{"formula": "gas-phase dissociative electron attachment e⁻ + WO2(OtBu)2 → WO2(OtBu)⁻ + OtBu", "xc": "r2SCAN-D4//ωB97X-D3(BJ)", "remark": "not checked against measurements", "thermochemical threshold at 0 K [eV]": 2.96}
{"formula": "bare Pt(111)", "case": "ordered monolayer of the phosphonic acid C8H19O3P (R-PO(OH)2 → RPO3H* + ½ H2, R = octyl)", "xc": "r2SCAN+rVV10 on rev-vdW-DF2 geometries", "remark": "not checked against measurements; a small difference, which magnifies errors; at one density or more, includes a rearrangement of the surface", "ΔE_rxn per additional molecule for a coverage change from 3.75 to 4.28 nm⁻² (exothermic if negative) [eV]": -1.4, "ΔE_rxn per additional molecule for a coverage change from 4.28 to 5.00 nm⁻² (exothermic if negative) [eV]": -1.8}
{"formula": "titanium aluminide", "sg": "P4/mmm", "case": "unsupported (110) film with a thickness of 2.95 nm, made, Miller indices of the four-atom cell, 21-layer slab, Al-terminated on both sides, 300 K, transport along [1-10]", "xc": "DFT-r2SCAN", "remark": "not checked against measurements; magnetic here, unlike the bulk, perhaps spuriously; functionals differ widely on its moments", "ballistic conductance divided by width (G_b/W) [G₀/nm]": 23.5, "ballistic conductance normalised to cross-sectional area [×10¹⁵ S/m²]": 0.617, "ballistic G/A as a fraction of the bulk value": 0.733, "σ/σ_bulk (same constant τ)": 0.659, "percentage of ballistic conductance carried by majority-spin electrons [%]": 51}
{"formula": "wurtzite gallium nitride", "case": "(Sn_Ga–Fe_Ga) defect complex, charge state 0, S = 2, approximately Cs symmetry", "xc": "r2SCAN on HSE06 geometries", "total spin population on the Fe atoms [electrons]": 3.55, "total spin population on the Ga atoms [electrons]": 0.08, "total spin population on the N atoms [electrons]": 0.38, "total spin population on the Sn atoms [electrons]": 0.00}
{"formula": "a bilayer of GaSe-type Ga2SSe (S-Ga-Ga-Se from the bottom) on GaS in AbbA BaaB stacking", "case": "sites lettered from the bottom, anions in capitals, strained to a common lattice", "xc": "rev-vdW-DF2", "remark": "not checked against measurements", "energy of the valence band top measured from the vacuum level above [eV]": -5.854, "E_C − E_vac,top [eV]": -3.994}
{"formula": "otherwise clean germanium(111)-2×2 with adatoms", "case": "reaction H* + H* → H2(g) (recombinative desorption) at an adatom and the nearest rest atom (Ge-H and Sn-H), in-plane supercell area 1.66 nm²", "xc": "rev-vdW-DF2//r2SCAN+rVV10", "remark": "not checked against measurements", "energy of reaction to the separated products [eV]": -0.22, "reaction energy ΔE before by-product desorption, products adsorbed [eV]": -0.24, "energy needed to release the adsorbed product into the gas phase [eV]": 0.02}
{"formula": "Q³ α-cristobalite SiO2(101) surface (4.9 SiOH nm⁻²)", "case": "band of the bend of CH bonded to two C and Ru (the 3rd highest in wavenumber of 3 such; 5 modes per cell) at the reacting site before the step O-Ru(EtCp)* + N2H4 → O-Ru(NHNH2)* + EtCpH (earlier: Ru(EtCp)(dmpd) binds at O-H and loses dmpd as Hdmpd; dmpd = 2,4-dimethylpentadienyl), 1.6 nm² per periodic cell", "xc": "r2SCAN+rVV10", "proportion of the band due to the named motion [%]": 77}
{"formula": "inward hopping of P at the Cu (100) facet", "case": "P at 1.7 atoms/nm², initial state the most stable surface site, final state the most stable site 2.15–4.3 Å beneath the surface", "xc": "BEEF-vdW on rescaled rev-vdW-DF2 geometries", "remark": "not checked against measurements; the saddle leads to a state with a displaced host atom", "overall activation barrier E_a (not ZPE-corrected) [eV]": 2.84}
{"formula": "titanium silicon carbide", "sg": "P6_3/mmc", "case": "iron diffusing by the vacancy mechanism, replacing silicon, with a silicon-site vacancy as its partner", "xc": "optB86b-vdW on r2SCAN geometries", "remark": "the same calculation in r2SCAN missed its lab check; a lower path may be missing; diffusion in real samples may be far faster", "activation energy of diffusion with equilibrium vacancies, referenced to bulk Si [eV]": 3.15}
{"formula": "TiO2(001) (anatase, hydroxylated, terminal OH at 4.7 nm⁻²)", "case": "Zr atom (in C8H26N4Zr; bonded to 4 N, and to 2 O of the surface) of reacted Zr(NMe2)4 (turned into C8H26N4Zr (with H2 from the slab, on O)), θ = 0.78 nm⁻²", "xc": "HSE06 ΔSCF on r2SCAN+rVV10 geometries", "remark": "not checked against measurements; the real surface's full reconstruction is left out; other products may be lower; less sure for a transition metal in a compound", "Zr 3d5/2 XPS binding-energy shift relative to Zr bonded to 4 N in gas-phase tetrakis(dimethylamino)zirconium [eV]": 1.41}
{"formula": "zincblende gallium phosphide", "sg": "F-43m", "case": "Mo_Ga center, net spin moment: 1 μB for charge 0, 0 μB for charge -1", "xc": "DD-r2SCAN", "remark": "such values missed their lab check", "relaxation energy in charge state 0, from the equilibrium geometry of charge state -1 [eV]": 0.09, "dimensionless Huang–Rhys coupling constant S for the defect relaxing in charge state 0 from its charge -1 geometry": 3.1, "effective mode energy in charge state 0, one-dimensional 0/-1 configuration coordinate [meV]": 24, "relaxation energy in charge state -1, from the equilibrium geometry of charge state 0 [eV]": 0.09, "dimensionless Huang–Rhys coupling constant S for the defect relaxing in charge state -1 from its charge 0 geometry": 3.0, "effective mode energy in charge state -1, one-dimensional 0/-1 configuration coordinate [meV]": 24}
{"formula": "InAlP2", "sg": "P-4m2", "case": "Cr_Al center", "xc": "r2SCAN with HSE06 band edges", "remark": "this method missed its lab check", "highest thermodynamically stable charge state [e]": 1}
{"formula": "reaction Cu(dmap)2* → Cu(CH3N(CH3)CH2CH(CH2)O)(dmap)* + H* on Al-terminated θ-CuAl2(001) precovered with 16.4 H per nm²", "case": "1.83 nm² cell, dmap: 1-dimethylamino-2-propoxide", "xc": "RPBE//rev-vdW-DF2", "remark": "the barrier may be far too high, as the path may not begin at the reactant's lowest pose; the surface itself rearranges; the layer rearranges into a higher form than its reference, and a lower one may exist; may include a further rebuilding of the surface", "transition-state level on the energy profile, with the gas-phase reactant as zero [eV]": 2.65, "E_TS(covered) − E_TS(clean), both relative to the gas phase [eV]": 3.51}
{"formula": "CH3CH2O adsorbed on the Mo(110) surface precovered with 5.3 × 10^14 I atoms/cm²", "case": "slab cell with a surface area of 1.12 nm²", "xc": "rev-vdW-DF2", "remark": "the layer rearranges into a higher form than its reference, and a lower one may exist", "net QTAIM charge on the adsorbate [e]": -0.63, "ΔWF on adsorption [eV]": -0.31, "highest-frequency harmonic mode of the adsorbate [1/cm]": 3036}
{"formula": "post-reaction adduct of Ni(acetylacetonate)2 + SiCl4 → Ni(acetylacetonate)Cl + SiCl3OC(CH3)(CHC(CH3)(O)) in the gas phase", "case": "triplet; acac: acetylacetonate", "xc": "ωB97X-D3(BJ)", "r_Ni–Cl (extra reactant–reactant bond) [angstrom]": 2.38, "order of the additional nickel-chlorine bond between the two reacting species from Mayer analysis": 0.45, "Hirshfeld partial charge summed over the first reactant's atoms [e]": 0.30, "spin density summed over the first reactant's atoms": 1.87}
{"formula": "reaction SiH* → H* + Si* on Si-terminated Mo3Si(110) precovered with 14.8 Si per nm²", "case": "slab cell with a surface area of 1.35 nm²", "xc": "optB88-vdW//rev-vdW-DF2", "remark": "not checked against measurements; an adsorbed state may be short-lived; the surface itself rearranges; the layer has a lower arrangement that the search missed", "reaction energy relative to isolated adsorbed species, without coadsorbate interactions [eV]": -0.39}
{"formula": "gas-phase ion-pair formation e⁻ + PtMe3(NH2) → PtMe2(NH2)⁺ + CH3⁻ + e⁻", "xc": "ωB97M-V//ωB97X-D3(BJ)", "remark": "not checked against measurements", "thermochemical threshold at 0 K [eV]": 9.29}
{"formula": "Pd2In", "sg": "Pnma", "xc": "r2SCAN + SOC + Boltzmann transport", "remark": "the same calculation in r2SCAN missed its lab check", "a-axis phonon-limited resistivity at 373 K [μΩ-cm]": 31.3, "ρ_ph along the b axis at 373 K [μΩ-cm]": 13.3, "c-axis phonon-limited resistivity at 373 K [μΩ-cm]": 9.59, "directionally averaged electron-phonon resistivity at 373 K [μΩ-cm]": 14.2}
{"formula": "outward migration of atomic silicon at the aluminum-terminated (110) surface of Al3Ta", "case": "1.4 Si·nm⁻², most stable 2.15–5 Å subsurface site → most stable surface site", "xc": "r2SCAN+rVV10 on rescaled rev-vdW-DF2 geometries", "remark": "not checked against measurements; metastable, as a structure with a displaced host atom lies over 1 eV lower; the saddle leads to a state with a displaced host atom; not the effective barrier, as the route passes a lower minimum that would trap the atom", "transition-state energy relative to the initial state, excluding zero-point energy [eV]": 0.57}
{"formula": "ScAl", "sg": "Pm-3m", "case": "Li on Sc's site, rich limits set by the pure elements or spontaneous vacancies, ignoring other compounds", "xc": "DFT-r2SCAN", "remark": "not checked against measurements", "Li impurity formation energy in the Sc-rich limit, referenced to bulk Li [eV]": 0.56, "Li impurity formation energy in the Al-rich limit, referenced to bulk Li [eV]": -0.42}
{"formula": "ZrO2:Ga,V (3.12 and 3.12 cat%, respectively) in the monoclinic P21/c phase", "case": "zero pressure, one Zr30GaVO64 SQS", "xc": "r2SCAN+rVV10", "density [g cm⁻³]": 5.764, "effective IR-active phonon frequency [1/cm]": 341}
{"formula": "fifth transition state in the aqueous cleavage of the Si-O bond of Si(NH2)2(OH)-OSiH3 (a cluster model of silicon oxynitride) by HF with H3PO4", "case": "3 further explicit waters, etchant at 1 mol/L, its parts already together, associative path; at this point: H transfer", "xc": "ωB97M-V/SMD//B3LYP-D4", "Si-O WBO (bond to leaving group)": 0.44, "IAO charge on the central Si atom [e]": 1.84, "intrinsic atomic orbital (IAO) charge of the departing oxygen [e]": -0.90}
{"formula": "cobalt disilicide", "sg": "Fm-3m", "case": "Sb impurity, rich limits from the elemental reference phases or the onset of spontaneous vacancy formation, neglecting secondary compound phases", "xc": "optB86b-vdW on r2SCAN geometries", "remark": "the same calculation in r2SCAN missed its lab check; this route is in doubt", "equilibrium activation energy for diffusion by the Si vacancy mechanism, relative to its most stable site (Co-rich limit) [eV]": 2.78, "equilibrium E_a for Si-vacancy-assisted diffusion from the ground-state site, Si-rich [eV]": 3.45}
{"formula": "amorphous-phase La2Si2O7", "case": "reaction La-O + H2S → La-SH + H-O of one molecule with one La-O bond, one bond selected for low TS and product energies, r = 2.64 Å, CN(attacked La) = 9 O, CN(leaving O) = 3 La, angles to the bond at the leaving atom 95° and 138°", "xc": "r2SCAN+rVV10", "remark": "a learned potential made the glass; the attacked bond doesn't fully break", "calculated E_g (Γ point, TS) [eV]": 4.66, "calculated cell bandgap at the Γ point after the reaction [eV]": 4.01}
{"formula": "cubic diamond (carbon)", "case": "(N_C–B_C) defect complex, charge -1, spin 1/2, about Cs symmetry, nucleus: C with 4 C at 1.48 to 1.55 Å, 1.48 Å from the atom with the most spin, mean of 2 alike", "xc": "r2SCAN on HSE06 geometries", "remark": "in a test radical the isotropic part was over 25% off the all-electron value", "isotropic HFCC for ¹³C [MHz]": -23.9, "b(¹³C) (where A∥ = a + 2b) [MHz]": 0.78}
{"formula": "amorphous In-Ga oxide (In:Ga = 1:5)", "case": "Ga atom (neighbours O at 1.78, 1.85, 1.91 and 1.96 Å; nearest metal In at 3.10 Å; 1.64 Å from the defect) at an O vacancy (charge +2; the missing O was bonded to 3 Ga; nearest metals Ga at 1.6 Å, Ga at 2.4 Å, Ga at 3.1 Å, In at 3.3 Å and Ga at 3.6 Å)", "xc": "HSE06 ΔSCF on r2SCAN geometries", "remark": "not checked against measurements; a learned potential made the glass; includes a lasting rearrangement of the glass; without the cell's charged background, about 0.2 eV higher per unit of positive charge", "Ga 2p XPS binding energy shift vs. the mean over Ga atoms in the defect-free film [eV]": 0.18}
{"formula": "the gas-phase addition Ta((CH3)3CN)(N(CH3)2)3 + SiH2Cl2 → Ta(SiH2ClNC(CH3)3)(N(CH3)2)3Cl", "xc": "ωB97M-V//ωB97X-D3(BJ)", "κ_Eck at 100 °C for the highest-lying TS": 1, "κ_Eck at 200 °C for the highest-lying TS": 1, "κ_Eck at 300 °C for the highest-lying TS": 1, "κ_Eck at 400 °C for the highest-lying TS": 1}
{"formula": "dissociation of adsorbed CHOH into adsorbed COH and H on the Hf/N-terminated HfN(100) surface", "xc": "r2SCAN+rVV10//rev-vdW-DF2", "remark": "not checked against measurements", "reaction energy relative to isolated adsorbed species, without coadsorbate interactions [eV]": 0.26}
{"formula": "amorphous phase of In-Ga-Zn-O with 2:1:1 cation stoichiometry", "case": "O atom (bonded to 3 In and 1 Ga; 3.81 Å from the defect) at an O vacancy (charge 0; the missing O was bonded to 1 In and 2 Ga; nearest metals In at 1.6 Å, Ga at 1.7 Å, Ga at 2.2 Å, Zn at 3.4 Å and Zn at 3.5 Å)", "xc": "HSE06 on r2SCAN geometries", "remark": "such values missed their lab check; a learned potential made the glass", "¹⁷O C_Q [MHz]": 2.86}
{"formula": "substitutional CH at the Se site in a freestanding GaSe monolayer", "xc": "rev-vdW-DF2", "remark": "such values missed their lab check", "(+/0) CTL above the VBM [eV]": -0.19, "(+/0) CTL below the CBM [eV]": 2.05, "defect level ε(+1/0) with respect to the vacuum level [eV]": -6.20, "(0/-) CTL above the VBM [eV]": 0.51, "(0/-) CTL below the CBM [eV]": 1.35, "defect level ε(0/-1) with respect to the vacuum level [eV]": -5.51}
{"formula": "clean TiN(100)", "case": "surface Ti atom (bonded to 5 N, and to F of the adsorbate; 0.1 Å above the adsorbate-free surface's top heavy atom) beside reacted CF (split into C (on N and Ti) and F (on Ti)), θ = 0.86 nm⁻²", "xc": "RPBE ΔSCF on r2SCAN+rVV10 geometries", "remark": "its lab check passed, but had no case like this; its calibration, in a metal, may not carry over; other products may be lower", "Ti 2p3/2 binding energy (referenced to the Fermi level, calibrated to one measured line) [eV]": 455.54}
{"formula": "Cl_S-doped wurtzite CdS (P63mc, 2.78% of S sites, 5.5×10²⁰ cm⁻³)", "case": "periodic doping, neutral charge state, lattice vectors held at pristine r2SCAN+rVV10 values, SOC off", "xc": "HSE06 on r2SCAN geometries", "remark": "not checked against measurements", "E_F − E_C (undoped host with the same number of electrons in jellium) [eV]": 0.972}